Simulation summary

According to PBEsol ΔSCF on r2SCAN geometries, the N–Si complex (N(O)–Si(Hf)) in hafnon (hafnium orthosilicate) (charge -1, atom: Si with 1 N at 1.71 Å, 4 O at 1.74 to 2.06 Å and 1 Si at 2.61 Å, part of the defect) (remark: such values missed their lab check; the frozen core may make Si's shifts 10 to 20% too large) has a ΔBE(Si 2p) vs. defect-free bulk of 1.07 eV.